Computed values

[PBEsol] ReP2 in P63/mmc: enthalpy of formation = 0.16 eV/atom
[PBE+rVV10L] AlBNAs in R3m: enthalpy of formation = -0.58 eV/atom
[LDA] L10 TiGa (remark: doubtful: it includes the strain energy of another functional's geometry): enthalpy of formation = -0.55 eV/atom
[PET-OMat-S (machine-learned potential)] RuNbN2 in P-6m2: enthalpy of formation = -0.09 eV/atom
[PBE] NbRuGe2 in I-4m2, tetragonal (remark: doubtful: it includes the strain energy of another functional's geometry): enthalpy of formation = -0.08 eV/atom
[PBEsol] MgZnAl4O8 in F-43m, cubic: enthalpy of formation = -2.92 eV/atom
[LDA] CdZnSe2 in P-4m2, tetragonal: enthalpy of formation = -0.58 eV/atom
[LDA] Ga2NP in P3m1, trigonal: enthalpy of formation = -0.27 eV/atom